Formula  Symmetry  Functional  Remark  Top optical phonon [cm⁻¹]
BaGe3S4  Cmmm  PET-OMat-S (machine-learned potential)  without LO-TO splitting  261